First-principles data

Q: What does DFT-r2SCAN give for Li2Mn3O(BO3)2 (space group Cc)?
A: The net magnetization is 0.00 μB per atom.

Task: estimate the HSEsol result for K2LiScP2 (space group Ibam).
Answer: calculated lowest direct bandgap 1.99 eV, crystal density 2.14 g cm⁻³ and formation energy ΔE_cp relative to the most competing phases -30 meV/atom

Task: estimate the DFT-HSE06 result for LiMn2CuP2 (space group P-4m2, tetragonal).
Answer: calculated band-gap energy 1.19 eV

Q: What does r2SCAN+U+rVV10 give for Na4Mn5O10 (space group C2/m, monoclinic)?
A: The calculated band-gap energy is 1.57 eV.